With harmonic transition-state theory on RPBE//rev-vdW-DF2, we obtain for cleavage of Al(CH3)ClF* into Al(CH3)Cl* + F* on a D0₂₃ ZrAl3(110) slab terminated by Al a log10 of the forward rate constant in s⁻¹ (200 °C) of 8.7, a log10 of the forward rate constant in s⁻¹ (300 °C) of 9.5, a log10 of the forward rate constant in s⁻¹ (400 °C) of 10.0, a log10 of the backward rate constant in s⁻¹ (300 °C, per site at unit coverages) of 11.1 and a log10 of the reaction probability per collision from the gas (300 °C) of 0.0. Calculations on the reaction MoCp(CO)2(NO)* → MoCp(CO)2* + NO* on Mo(321) precovered with 10.8 O per nm² (slab cell with a surface area of 1.67 nm²) with harmonic transition-state theory on r2SCAN+rVV10//rev-vdW-DF2 (remark: the same calculation in rev-vdW-DF2 missed its lab check on clean surfaces' barriers; may be too fast, as any rise to the separated fragments isn't counted) yield a log10 of the forward rate constant in s⁻¹ (200 °C) of 5.7, a log10 of the forward rate constant in s⁻¹ (300 °C) of 7.0, a log10 of the forward rate constant in s⁻¹ (400 °C) of 7.9 and a log10 of the reaction probability per collision from the gas (300 °C, if the layer doesn't block it) of 0.0. With harmonic transition-state theory on rev-vdW-DF2, we obtain for the reaction Ni(CH2CHCH2)(CH2CHCH)* → Ni(CH2CHCH2)* + CH2CHCH* on Ni/Si-terminated NiSi(010) (axes b < a < c) (remark: this method missed its lab check on barriers) a log10 of the forward rate constant in s⁻¹ (200 °C) of 6.8, a log10 of the forward rate constant in s⁻¹ (300 °C) of 7.9, a log10 of the forward rate constant in s⁻¹ (400 °C) of 8.6 and a log10 of the backward rate constant in s⁻¹ (300 °C, per site at unit coverages) of 0.2. Calculations on the reaction Ni(tmeda)Cl2* → Ni(tmeda)Cl* + Cl* on Al/Ni-terminated NiAl(110) precovered with 6.1 Cl per nm² (1.64 nm² cell, tmeda: tetramethylethylenediamine) with harmonic transition-state theory on rev-vdW-DF2 (remark: this method missed its lab check on clean surfaces' barriers; the barrier may be too high, as the path starts above the reactants' lowest state; the layer rearranges into a higher form than its reference, and a lower one may exist; the search may have missed a lower arrangement of the layer; no saddle was found on the path; may be too fast, as any rise to the separated fragments isn't counted) yield a log10 of the forward rate constant in s⁻¹ (200 °C) of 7.8, a log10 of the forward rate constant in s⁻¹ (300 °C) of 8.9 and a log10 of the forward rate constant in s⁻¹ (400 °C) of 9.6. With harmonic transition-state theory on r2SCAN+rVV10//rev-vdW-DF2, we obtain for decomposition of adsorbed CHC(O)CO to adsorbed CHCO and adsorbed CO on the Ir(100) surface (remark: the same calculation in rev-vdW-DF2 missed its lab check on barriers) a log10 of the forward rate constant in s⁻¹ (200 °C) of 12.7, a log10 of the forward rate constant in s⁻¹ (300 °C) of 12.8, a log10 of the forward rate constant in s⁻¹ (400 °C) of 12.8 and a log10 of the backward rate constant in s⁻¹ (300 °C, per site at unit coverages) of -1.8. Calculations on CHC(O)CHCC(ads) → CCCHC(C)O(ads) + H(ads) on the Rh(100) surface with harmonic transition-state theory on rev-vdW-DF2 (remark: this method missed its lab check on barriers) yield a log10 of the forward rate constant in s⁻¹ (200 °C) of 8.4, a log10 of the forward rate constant in s⁻¹ (300 °C) of 9.4, a log10 of the forward rate constant in s⁻¹ (400 °C) of 10.2 and a log10 of the backward rate constant in s⁻¹ (300 °C, per site at unit coverages) of 6.9. Calculations on the reaction Al(CH3)2Cl* → Al(CH3)Cl* + CH3* on Al/Ir-terminated IrAl(110) precovered with 9.8 F per nm² (1.02 nm² cell) with harmonic transition-state theory on optB88-vdW//rev-vdW-DF2 (remark: the same calculation in rev-vdW-DF2 missed its lab check on clean surfaces' barriers; the surface itself rearranges; the layer rearranges into a higher form than its reference, and a lower one may exist; an adsorbed state may be short-lived; it may split as it lands; the layer has a lower arrangement that the search missed; the barrier may be too high, as the path starts above the reactants' lowest state; the saddle has no imaginary mode on a rigid slab; the search may have missed a lower arrangement of the layer; may include a further rebuilding of the surface; an earlier saddle may be higher; may be too fast, as any rise to the separated fragments isn't counted; further bonds break past the saddle) yield a log10 of the forward rate constant in s⁻¹ (200 °C) of 8.3, a log10 of the forward rate constant in s⁻¹ (300 °C) of 9.1 and a log10 of the forward rate constant in s⁻¹ (400 °C) of 9.7. With harmonic transition-state theory on RPBE//rev-vdW-DF2, we obtain for Al(CH3)2Cl* + CuI* → Al(CH3)2ClI* + Cu* over Al/Cu-terminated η2-CuAl(001), axes labelled so that b < c < a (remark: no saddle was found on the path; further bonds break past the saddle) a log10 of the forward rate constant in s⁻¹ (200 °C, per site at unit coverages) of 3.0, a log10 of the forward rate constant in s⁻¹ (300 °C, per site at unit coverages) of 5.0, a log10 of the forward rate constant in s⁻¹ (400 °C, per site at unit coverages) of 6.5 and a log10 of the backward rate constant in s⁻¹ (300 °C, per site at unit coverages) of 9.6. With harmonic transition-state theory on optB88-vdW//rev-vdW-DF2, we obtain for the reaction Ru(EtCp)(dmpd)* → Ru(dmpd)* + (EtCp)* on Ru(0001) precovered with 1.3 dmpd per nm² (1.59 nm² cell, dmpd: 2,4-dimethylpentadienyl) (remark: the same calculation in rev-vdW-DF2 missed its lab check on clean surfaces' barriers; the path may rise further; a lower path may have been missed; only an estimate, as no saddle converged; may be too fast, as any rise to the separated fragments isn't counted) a log10 of the forward rate constant in s⁻¹ (200 °C) of -5.6, a log10 of the forward rate constant in s⁻¹ (300 °C) of -2.3, a log10 of the forward rate constant in s⁻¹ (400 °C) of 0.0 and a log10 of the reaction probability per collision from the gas (300 °C, if the layer doesn't block it) of -7.9. With harmonic transition-state theory on optB88-vdW//rev-vdW-DF2, we obtain for the reaction Al(C2H5)2I* → Al(C2H5)I* + C2H5* on Al/Cu-terminated θ-CuAl2(101) (remark: the same calculation in rev-vdW-DF2 missed its lab check on barriers; a bond is so stretched that an adsorbate may be little more than its pieces; the barrier may be far too high, as the path may not begin at the reactant's lowest pose; no saddle was found on the path) a log10 of the forward rate constant in s⁻¹ (200 °C) of 7.2, a log10 of the forward rate constant in s⁻¹ (300 °C) of 8.2 and a log10 of the forward rate constant in s⁻¹ (400 °C) of 8.9. With harmonic transition-state theory on RPBE//rev-vdW-DF2, we obtain for the reaction Al(N(CH3)2)2(Cp)* → Al(N(CH3)2)2* + (Cp)* on Al-terminated Ni2Al3(10-11) (remark: an adsorbate's ring lies on the surface, and has nearly left its metal) a log10 of the forward rate constant in s⁻¹ (200 °C) of 7.1, a log10 of the forward rate constant in s⁻¹ (300 °C) of 8.2 and a log10 of the forward rate constant in s⁻¹ (400 °C) of 9.0. Calculations on the reaction Sc(Me-amd)Cp2* → ScCp2* + Me-amd* on Al/Sc-terminated Al3Sc(111) precovered with 2.0 (Cp) per nm² (2.03 nm² cell, Me-amd: N,N'-dimethylacetamidinate) with harmonic transition-state theory on RPBE//rev-vdW-DF2 (remark: the barrier may be too high, as the path starts above the reactants' lowest state; the layer rearranges into a higher form than its reference, and a lower one may exist; DFT didn't follow the whole path; may be too fast, as any rise to the separated fragments isn't counted; the reactant is unbound in this method, so this means little) yield a log10 of the forward rate constant in s⁻¹ (200 °C) of -25.2, a log10 of the forward rate constant in s⁻¹ (300 °C) of -19.0 and a log10 of the forward rate constant in s⁻¹ (400 °C) of -14.7. With harmonic transition-state theory on RPBE//rev-vdW-DF2, we obtain for the reaction Hf(MeCp)(NH)* + H* → Hf(NH)* + MeCpH* on Hf/N-terminated HfN(100) (MeCpH: 1-methylcyclopentadiene) (remark: the saddle is only one stage's, and another may be higher; a lower path, on which other bonds change too, may exist; DFT didn't follow the whole path) a log10 of the forward rate constant in s⁻¹ (200 °C, per site at unit coverages) of -16.7, a log10 of the forward rate constant in s⁻¹ (300 °C, per site at unit coverages) of -11.8, a log10 of the forward rate constant in s⁻¹ (400 °C, per site at unit coverages) of -8.3 and a log10 of the backward rate constant in s⁻¹ (300 °C, per site at unit coverages) of 7.0. With harmonic transition-state theory on r2SCAN+rVV10//rev-vdW-DF2, we obtain for the reaction Ti(N(CH3)2)2Cl2* → Ti(CH3NCH2)(N(CH3)2)Cl2* + H* on Si-terminated C54-TiSi2(111) precovered with 13.9 H per nm² (1.36 nm² cell) (remark: the same calculation in rev-vdW-DF2 missed its lab check on clean surfaces' barriers; the surface itself rearranges; may include a further rebuilding of the surface; may be too fast, as any rise to the separated fragments isn't counted) a log10 of the forward rate constant in s⁻¹ (200 °C) of -1.5, a log10 of the forward rate constant in s⁻¹ (300 °C) of 1.0, a log10 of the forward rate constant in s⁻¹ (400 °C) of 2.7 and a log10 of the reaction probability per collision from the gas (300 °C, if the layer doesn't block it) of -11.4. With harmonic transition-state theory on optB88-vdW//rev-vdW-DF2, we obtain for SiF2CH3(ads) → SiFCH3(ads) + F(ads) on CoSi2(110) with mixed Co/Si termination (remark: the same calculation in rev-vdW-DF2 missed its lab check on barriers) a log10 of the forward rate constant in s⁻¹ (200 °C) of 8.2, a log10 of the forward rate constant in s⁻¹ (300 °C) of 9.0, a log10 of the forward rate constant in s⁻¹ (400 °C) of 9.6 and a log10 of the backward rate constant in s⁻¹ (300 °C, per site at unit coverages) of 11.2. With harmonic transition-state theory on r2SCAN+rVV10//rev-vdW-DF2, we obtain for Al(CH3)Cl(ads) → Al(CH3)(ads) + Cl(ads) on RuAl(110) with mixed Al/Ru termination (remark: the same calculation in rev-vdW-DF2 missed its lab check on barriers; the slab's lower magnetic state isn't used) a log10 of the forward rate constant in s⁻¹ (200 °C) of 11.3, a log10 of the forward rate constant in s⁻¹ (300 °C) of 11.5, a log10 of the forward rate constant in s⁻¹ (400 °C) of 11.6 and a log10 of the backward rate constant in s⁻¹ (300 °C, per site at unit coverages) of 10.6. With harmonic transition-state theory on rev-vdW-DF2, we obtain for the reaction ScCp3* → Sc(cyclo[CCHCHCHCH])Cp2* + H* on Sc/Si-terminated ScSi(010) (axes c < a < b) (remark: this method missed its lab check on barriers; an adsorbate's ring lies on the surface, and has nearly left its metal) a log10 of the forward rate constant in s⁻¹ (200 °C) of 10.2, a log10 of the forward rate constant in s⁻¹ (300 °C) of 10.7, a log10 of the forward rate constant in s⁻¹ (400 °C) of 11.0 and a log10 of the backward rate constant in s⁻¹ (300 °C, per site at unit coverages) of 2.9. Calculations on the reaction SiH3F* → SiH2F* + H* on Si-terminated HfSi(210) (axes b < c < a) with harmonic transition-state theory on rev-vdW-DF2 (remark: this method missed its lab check on barriers) yield a log10 of the forward rate constant in s⁻¹ (200 °C) of 10.9, a log10 of the forward rate constant in s⁻¹ (300 °C) of 11.4, a log10 of the forward rate constant in s⁻¹ (400 °C) of 11.7, a log10 of the backward rate constant in s⁻¹ (300 °C, per site at unit coverages) of 12.3 and a log10 of the reaction probability per collision from the gas (300 °C) of 0.0. Calculations on the reaction CH3CHCH2* → CH2CHCH2* + H* on Si-terminated IrSi(011) (axes b < a < c) precovered with 15.3 Si per nm² (slab cell with a surface area of 1.57 nm²) with harmonic transition-state theory on RPBE//rev-vdW-DF2 (remark: the surface itself rearranges; the barrier may be too high, as the path starts above the reactants' lowest state; the layer is metastable) yield a log10 of the forward rate constant in s⁻¹ (200 °C) of -0.9, a log10 of the forward rate constant in s⁻¹ (300 °C) of 1.6 and a log10 of the forward rate constant in s⁻¹ (400 °C) of 3.4. With harmonic transition-state theory on optB88-vdW//rev-vdW-DF2, we obtain for the elementary step cyclo[CH2CH2CH2CH2CH]* → cyclo[CH2CH2CH2CHCH]* + H* on the Cu(111) surface (remark: the same calculation in rev-vdW-DF2 missed its lab check on barriers) a log10 of the forward rate constant in s⁻¹ (200 °C) of 7.4, a log10 of the forward rate constant in s⁻¹ (300 °C) of 8.4, a log10 of the forward rate constant in s⁻¹ (400 °C) of 9.1 and a log10 of the backward rate constant in s⁻¹ (300 °C, per site at unit coverages) of 6.1. With harmonic transition-state theory on RPBE//rev-vdW-DF2, we obtain for the reaction Mo((CH3)3CN)2(N(CH3)2)* → Mo((CH3)3CN)2* + N(CH3)2* on Mo/Si-terminated tetragonal MoSi2(110) a log10 of the forward rate constant in s⁻¹ (200 °C) of 7.6, a log10 of the forward rate constant in s⁻¹ (300 °C) of 8.6, a log10 of the forward rate constant in s⁻¹ (400 °C) of 9.3 and a log10 of the backward rate constant in s⁻¹ (300 °C, per site at unit coverages) of 3.7. With harmonic transition-state theory on r2SCAN+rVV10//rev-vdW-DF2, we obtain for the dissociation of adsorbed SiF2CH3 into adsorbed CH3 and SiF2 on Si-terminated ZrSi2(021) (lattice parameters c < a < b) (remark: the same calculation in rev-vdW-DF2 missed its lab check on barriers) a log10 of the forward rate constant in s⁻¹ (200 °C) of -5.5, a log10 of the forward rate constant in s⁻¹ (300 °C) of -2.3, a log10 of the forward rate constant in s⁻¹ (400 °C) of 0.0 and a log10 of the backward rate constant in s⁻¹ (300 °C, per site at unit coverages) of -4.6. Calculations on the surface reaction Al(C2H5)3(ads) → Al(C2H5)2(ads) + C2H5(ads) on Al/Co-terminated CoAl(110) with preadsorbed Co at a coverage of 17.6 nm⁻² (slab cell with a surface area of 0.91 nm²) with harmonic transition-state theory on rev-vdW-DF2 (remark: this method missed its lab check on clean surfaces' barriers; an adsorbed state may be short-lived; it may split as it lands; the barrier may be far too high, as the path may not begin at the reactant's lowest pose; the barrier may be far too high, as the top wasn't joined to the reactant; the barrier may be too low, as DFT didn't follow the whole path; no saddle, as the path falls straight to the products; may be too fast, as any rise to the separated fragments isn't counted) yield a log10 of the forward rate constant in s⁻¹ (200 °C) of 3.5, a log10 of the forward rate constant in s⁻¹ (300 °C) of 4.8 and a log10 of the forward rate constant in s⁻¹ (400 °C) of 5.8. With harmonic transition-state theory on RPBE//rev-vdW-DF2, we obtain for the reaction Ni(iPr-dad)2* + O* → Ni(CH3CH(CH3)NCHCHNC(CH3)CH3)(iPr-dad)* + OH* on Ni(111) (iPr-dad: 1,4-diisopropyl-1,4-diazabutadiene) a log10 of the forward rate constant in s⁻¹ (200 °C, per site at unit coverages) of 0.4, a log10 of the forward rate constant in s⁻¹ (300 °C, per site at unit coverages) of 2.6 and a log10 of the forward rate constant in s⁻¹ (400 °C, per site at unit coverages) of 4.1. With harmonic transition-state theory on RPBE//rev-vdW-DF2, we obtain for the surface step Si2H6* + Cl* → SiH3SiH2* + HCl* on the Si-terminated (112) surface of tetragonal WSi2 with 8.0 pre-adsorbed Cl per nm² (slab cell with a surface area of 1.24 nm²) (remark: the surface itself rearranges; the layer rearranges into a lower form than its reference; the layer has a lower arrangement that the search missed; the barrier may be too high, as the path starts above the reactants' lowest state; the layer rearranges into a higher form than its reference, and a lower one may exist; may include a further rebuilding of the surface) a log10 of the forward rate constant in s⁻¹ (200 °C, per site at unit coverages) of -18.9, a log10 of the forward rate constant in s⁻¹ (300 °C, per site at unit coverages) of -13.6 and a log10 of the forward rate constant in s⁻¹ (400 °C, per site at unit coverages) of -9.9. Calculations on the reaction AlH3(N(CH3)3)* → AlH3* + N(CH3)3* on Al-terminated Al3Ta(110) precovered with 7.2 Cl per nm² (1.4 nm² cell) with harmonic transition-state theory on RPBE//rev-vdW-DF2 (remark: the surface itself rearranges; an adsorbed state may be short-lived; the layer has a lower arrangement that the search missed; may include a further rebuilding of the surface; may be too fast, as any rise to the separated fragments isn't counted; further bonds break past the saddle) yield a log10 of the forward rate constant in s⁻¹ (200 °C) of 6.0, a log10 of the forward rate constant in s⁻¹ (300 °C) of 7.4 and a log10 of the forward rate constant in s⁻¹ (400 °C) of 8.4. With harmonic transition-state theory on optB88-vdW//rev-vdW-DF2, we obtain for the surface reaction SiH3Cl_ad → SiH2Cl_ad + H_ad on Si-terminated NiSi2(111) in the presence of 15.6 coadsorbed Ni per nm² (slab cell with a surface area of 1.15 nm²) (remark: the same calculation in rev-vdW-DF2 missed its lab check on clean surfaces' barriers) a log10 of the forward rate constant in s⁻¹ (200 °C) of 11.6, a log10 of the forward rate constant in s⁻¹ (300 °C) of 11.9, a log10 of the forward rate constant in s⁻¹ (400 °C) of 12.1, a log10 of the backward rate constant in s⁻¹ (300 °C, per site at unit coverages) of 12.7 and a log10 of the reaction probability per collision from the gas (300 °C) of 0.0. Calculations on the reaction AlI3* → AlI2* + I* on Al-terminated γ-TiAl(110) precovered with 17.5 Al per nm² (slab cell with a surface area of 1.37 nm²) with harmonic transition-state theory on rev-vdW-DF2 (remark: this method missed its lab check on clean surfaces' barriers; may be too fast, as any rise to the separated fragments isn't counted) yield a log10 of the forward rate constant in s⁻¹ (200 °C) of 10.6, a log10 of the forward rate constant in s⁻¹ (300 °C) of 10.9, a log10 of the forward rate constant in s⁻¹ (400 °C) of 11.2 and a log10 of the reaction probability per collision from the gas (300 °C) of 0.0. Calculations on the reaction Si(CH3)2(N(C(CH3)(NCH(CH3)2))(CH(CH3)2))* → iPr-amd* + Si(CH3)2* on Co(0001) (iPr-amd: N,N'-diisopropylacetamidinate) with harmonic transition-state theory on rev-vdW-DF2 (remark: this method missed its lab check on barriers) yield a log10 of the forward rate constant in s⁻¹ (200 °C) of 6.2, a log10 of the forward rate constant in s⁻¹ (300 °C) of 7.4, a log10 of the forward rate constant in s⁻¹ (400 °C) of 8.2 and a log10 of the backward rate constant in s⁻¹ (300 °C, per site at unit coverages) of 3.0. Calculations on the reaction NiCp(NO)* + H* → Ni(NO)* + CpH* on Ni-terminated δ-Ni2Si(100) (axes b < a < c) precovered with 7.6 H per nm² (slab cell with a surface area of 1.05 nm²) with harmonic transition-state theory on optB88-vdW//rev-vdW-DF2 (remark: the same calculation in rev-vdW-DF2 missed its lab check on clean surfaces' barriers; the layer rearranges into a higher form than its reference, and a lower one may exist; the surface itself rearranges; the barrier may be too low, as DFT didn't follow the whole path; DFT didn't follow the whole path; may be too fast, as any rise to the separated fragments isn't counted) yield a log10 of the forward rate constant in s⁻¹ (200 °C, per site at unit coverages) of 3.4, a log10 of the forward rate constant in s⁻¹ (300 °C, per site at unit coverages) of 5.0 and a log10 of the forward rate constant in s⁻¹ (400 °C, per site at unit coverages) of 6.1. With harmonic transition-state theory on rev-vdW-DF2, we obtain for the reaction Co(iPr-amd)2* → Co(CH3CH(CH2)NC(CH3)NCH(CH3)CH3)(iPr-amd)* + H* on Co/Si-terminated CoSi(100) precovered with 10.2 H per nm² (1.56 nm² cell, iPr-amd: N,N'-diisopropylacetamidinate) (remark: this method missed its lab check on clean surfaces' barriers; close to its periodic image, so may depend on the cell's size; may be too fast, as any rise to the separated fragments isn't counted) a log10 of the forward rate constant in s⁻¹ (200 °C) of 5.4, a log10 of the forward rate constant in s⁻¹ (300 °C) of 6.6 and a log10 of the forward rate constant in s⁻¹ (400 °C) of 7.5.